* monoclinic HfO2 (P21/c), F on O's site next to Sc on Hf's site, charge -1, spin 1/2, on the O site with 3 Hf at a mean 2.08 Å, about C1 symmetry, nucleus: Hf with 7 O at 2.07 to 2.24 Å, 3.22 Å from the atom with the most spin: r2SCAN on HSE06 geometries (remark: hardly checked against measurements for such a metal; the orbital term is left out, and may be large; the isotropic part lacks core polarization) ¹⁷⁷Hf isotropic hyperfine parameter a_iso -25.1 MHz, dipolar ¹⁷⁷Hf hyperfine coupling constant T (A∥ = a_iso + 2T) 4.88 MHz